Simulation summary

Zn2RhY3 (P4/mmm, No. 123), neutral Y vacancy defect (8-fold site), 24-atom supercell, referenced to the pure elements / PBEsol / E_f 2.33 eV
ZrCu9In2 (R-3m), neutral In vacancy, 36-atom cell, from the pure elements / r2SCAN+SOC (remark: doubtful: it includes the strain energy of another functional's geometry) / E_f 1.54 eV
PtSc6P2Se3 (P-1, No. 2), neutral Se vacancy defect (site 2 of 2), 36-atom supercell, referenced to the pure elements / r2SCAN / E_f 4.49 eV
SnGe7Te8 (Pm), neutral Te vacancy (site 3 of 6), 32-atom cell, from the pure elements / r2SCAN / E_f 1.91 eV
PtNbGe (P21/m, No. 11), neutral Nb vacancy defect (next to 5 Ge and 5 Pt), 36-atom supercell, referenced to the pure elements / PET-OMAD-S (machine-learned potential) / E_f 0.58 eV
YScAsSe (R3m), neutral As vacancy, 28-atom cell, from the pure elements / LDA (remark: doubtful: it includes the strain energy of another functional's geometry) / E_f 4.15 eV
Sr2LuBiO6 (C2/m), neutral Bi-on-Sr antisite, 30-atom cell, from the pure elements / vdW-DF-cx (remark: doubtful: it includes the strain energy of another functional's geometry) / E_f 4.55 eV
ZrLiCsF6 (P312, No. 149), neutral He interstitial, 27-atom supercell, referenced to the pure elements / HSE06 (remark: doubtful: it includes the strain energy of another functional's geometry) / E_f 0.08 eV
ordered In0.75Ga0.25As (Pmm2, No. 25), neutral Ga self-interstitial, 32-atom supercell, referenced to the pure elements / r2SCAN / E_f 2.63 eV
SrB2MnO6 (R-3, No. 148), neutral B vacancy defect, 40-atom supercell, referenced to the pure elements / PBEsol / E_f 8.21 eV
In4AgPd3Ba2 (C222, No. 21), neutral Pd vacancy defect (4-fold site), 30-atom supercell, referenced to the pure elements / r2SCAN / E_f 1.17 eV
SnPdScLi (F-43m, No. 216), neutral Sn vacancy defect, 32-atom supercell, referenced to the pure elements / MACE-MPA-0 (machine-learned potential) / E_f 3.28 eV
MgNi9Ge2 (P4/mmm), neutral Ge vacancy, 48-atom cell, from the pure elements / PBEsol / E_f 3.44 eV
SnYMg14 (P-6m2, No. 187), neutral Y antisite on the Mg site (next to 10 Mg and 2 Y), 32-atom supercell, referenced to the pure elements / optB88-vdW (remark: doubtful: it includes the strain energy of another functional's geometry) / E_f 0.17 eV
Zr6CoSn2 (P-62m), neutral Zr-on-Sn antisite, 27-atom cell, from the pure elements / TM (remark: doubtful: it includes the strain energy of another functional's geometry) / E_f 2.13 eV
SnInAu (Cm, No. 8), neutral Sn self-interstitial, 36-atom supercell, referenced to the pure elements / PBEsol / E_f 1.40 eV